* C2O5F2 [P41212]: r2SCAN+rVV10 mean atomic volume 11.8 Å³/atom
* TlF [Pbcm]: r2SCAN+SOC energy separation of the spin-split valence bands 0.00 meV, k-linear spin-splitting coefficient of the valence band 0.00 eV Å, SOC-induced conduction-band spin splitting 0.00 meV, conduction-band spin-splitting coefficient α 0.00 eV Å
* Sc2Fe2Ga [Immm]: DFT (r2SCAN) mean atomic volume 16.7 Å³/atom
* YAu2Zn4 [P42/mnm]: DFT (r2SCAN) theoretical band-gap energy (incl. SOC) 0.00 eV
* CaMg9Au2 [I41/amd]: DFT (r2SCAN) unscreened free-carrier plasma energy ħω_p 3.79 eV, lowest unscreened intraband plasma energy over electric-field directions 2.95 eV, lowest plasmon energy 9.89 eV, Q_LSP (−ε′/ε″) at 633 nm 1.4, absorptance averaged over the solar spectrum in the opaque limit 22 %, T_vis of a 10 nm film 28 %
* Hf4AuSnN2 [P-6m2]: DFT (r2SCAN) minimum hafnium–nitrogen bond distance d_min 2.24 Å, minimum hafnium–gold bond distance d_min 2.89 Å, minimum hafnium–tin bond distance d_min 3.02 Å
* CuCrHfS4 [Imma]: DFT (r2SCAN) 3d-projected electron count per Cu site in the occupied bands 9.7, Cu 3d-band center vs. VBM (occupied states) -1.81 eV, 3d-projected electron count per Cr site in the occupied bands 4.7, Cr 3d-band center vs. VBM (occupied states) -2.59 eV, 5d-projected electron count per Hf site in the occupied bands 2.6, 3p-projected electron count per S site in the occupied bands 4.7
* Ba2Cu3ZnF14 [C2/c]: DFT (r2SCAN) stiffness matrix element C11 95.0 GPa, stiffness matrix element C12 60.1 GPa, stiffness matrix element C13 39.4 GPa, stiffness matrix element C22 127 GPa, stiffness matrix element C23 59.3 GPa, stiffness matrix element C33 132 GPa
* MgAu2In [Pmmn]: DFT (r2SCAN) lightness (L*) 92, redness (a*) -1, color parameter b* 1, CIELAB chroma 1
* Y5Ge3O [P63/mcm]: DFT (r2SCAN) mean atomic volume 21.5 Å³/atom
* Ag3In [Pmm2]: DFT (r2SCAN) V_zz at the In nucleus 3.25 ×10²¹ V/m², asymmetry parameter of the electric field gradient at In 0.04, absolute value of eQV_zz/h at the indium nucleus 60.7 MHz, highest nuclear quadrupole resonance frequency of indium 10.1 MHz
* Mg2PSe [Cmmm]: r2SCAN shifted to the HSE06 gap theoretical absorption onset energy minus bandgap 0.24 eV, energy at which direct absorption first reaches 10 per micrometre 3.47 eV, absorption coefficient at 589 nm from direct transitions 0.63 per μm, ideal PCE at 0.5 μm absorber thickness (direct transitions only) 17.2 %
* NaBiRhO4 [Imma]: hybrid DFT (HSE06) theoretical band gap E_g 0.00 eV
* PtAgAu6 [P4/mmm]: DFT (r2SCAN) bulk modulus B_0 159 GPa
* Sr2Ag6GaAl [C2/m]: DFT (r2SCAN) mean atomic volume 23.8 Å³/atom
* Y6Si2BiTe3 [C2/m]: r2SCAN+rVV10 ρλ along the worst axis 47.8 ×10⁻¹⁶ Ω m²